Calculated properties

According to LDA, tetragonal Li2AgNaBa4Te4F4 (No. 121) (remark: doubtful: it includes the strain energy of another functional's geometry) has an energy of mixing from Ba2AgLiTe2F2 and Ba2NaLiTe2F2 in the P-4m2 structure of 2.844 meV/atom.